Computed values

| Formula | Space group | System | Functional | Remark | Result |
|---|---|---|---|---|---|
| Ni3CdZn2 | P4/mmm | compare: mixture | PBEsol against the same mixture | - | formation energy with respect to competing phases (PBEsol) 21 meV atom⁻¹ |
| RaPdAs | P63/mmc | - | DFT-r2SCAN | - | formation energy from the elements -0.95 eV per atom |
| CsNbF6 | R-3 | temperature: 600, doping: 21 | scattering in proportion to the density of states in r²SCAN with spin-orbit coupling | - | S (n-type, 10²¹ cm⁻³, 600 K, 1/τ ∝ DOS) -249 μV/K; thermoelectric power for 10²¹ holes/cm³ at 600 K assuming a relaxation time inversely proportional to the density of states 314 μV/K |
| TiNbSn | Pnma | element: Sn | PBEsol, harmonic | - | lowest Γ-point optical phonon frequency (PBEsol, negative if imaginary) 86 cm^-1; highest zone-centre vibrational frequency in PBEsol neglecting LO–TO splitting 257 cm^-1; lowest phonon frequency at cell-doubling q-points (PBEsol, negative if imaginary) 53 cm^-1; GGA-PBEsol frequency of the leading phonon instability (negative, 0 if absent) 0 cm^-1; maximum phonon frequency (PBEsol) 273 cm^-1; average phonon frequency (PBEsol) 180 cm^-1 |
| BiCl3 | Pnnm | - | r²SCAN+D4 | - | net spin moment 0.00 μB per atom |
| Li3TbTl4 | Im-3m | - | DFT-r2SCAN | - | formation energy from the elements -0.33 eV per atom |
| La2NF | R-3m | - | r²SCAN+rVV10 | - | calculated bandgap energy 0.00 eV |
| YSeF | Pnma | - | DFT-HSE06 | - | calculated bandgap energy 3.77 eV |
| SrMg2N2 | P-3m1 | - | DFT-HSE06 | - | calculated bandgap energy 2.95 eV |
| NaPb2BiO6 | R3 | - | DFT-r2SCAN | - | crystal density 8.51 g/cm3; E_hull (compound itself excluded from the hull) 30 meV atom⁻¹; E_coh per atom 3.79 eV per atom |
| BaSi3 | P63/mmc | - | DFT-PBE | - | average volume per atom 23.4 Å3/atom |
| NdPtSiF | P4/nmm | - | DFT-r2SCAN | 4f moments left out | net spin moment 0.00 μB per atom |